Simulation summary

1. CaBaSb(100) surface (space group No. 129), 12.3-Å-thick slab: DFT-LDA work function 1.70 eV
2. chalcopyrite copper indium diselenide (space group No. 122), tungsten on the indium site (W_In), 1 of 10 replaced: EV93 net spin moment of the cell 1.071 μB, largest spin moment on one atom 0.768 μB
3. Pd3Pt (space group No. 187), gold on the platinum site (Au_Pt), 25% Au-doped: HSE12s density of states within about 0.4 eV of the Fermi level 1.188 states/eV per atom
4. low-cristobalite beryllium fluoride(001) surface, 6.6-Å-thick slab: r²SCAN electron affinity 1.79 eV
5. AuTi4SiN2 (space group No. 187), neutral nitrogen-on-silicon antisite (N_Si), 32-atom cell, chemical potentials of the pure elements: GGA-PBEsol formation energy 1.31 eV
6. BaIrO3 (space group C2/c), La substituting for Ba (10-fold site), 1 in 6: SOGGA density of states within about 0.4 eV of the Fermi level 0.575 states/eV per atom
7. Zn2Cd3Te5(010) surface (space group No. 8), 4.5-Å-thick slab: r2SCAN+rVV10 ionization potential 5.64 eV
8. CuHfSc2(110) surface (space group No. 123), 8.9-Å-thick slab: DFT-LDA work function 2.91 eV
9. VB (vanadium monoboride) (space group No. 141): r2SCAN+D3(BJ) density of states within about 0.4 eV of the Fermi level 0.338 states/eV per atom
10. Ga5N2PAs2 (space group No. 8): SOGGA calculated gap between filled and empty levels 0.000 eV
11. AgPdAl3 (space group P3m1): HSE volume 16.8 Å³/atom
12. AgW7 (space group No. 65): vdW-DF3-opt1 (remark: doubtful: it includes the strain energy of another functional's geometry) formation energy 0.15 eV/atom
13. Al4CuRu, film with its surfaces parallel to the (100) planes, approximately 12 Å thick, with Ga on the outermost Al sites: HSE work function 4.26 eV
14. AlHf8(100) surface (space group No. 139), 9.4-Å-thick slab: r²SCAN mean distance to the nearest neighbour 2.988 Å, distance between the film's outermost nuclei 7.622 Å, shortest distance between two atoms 2.907 Å
15. VCr7 (space group I4/mmm), (100) surface, 6.0 Å film: r2SCAN+rVV10 work function 5.04 eV
16. AgRuY2C (space group No. 123), lanthanum on the yttrium site (La_Y), 1 of 12 replaced: HSE substitution energy 0.53 eV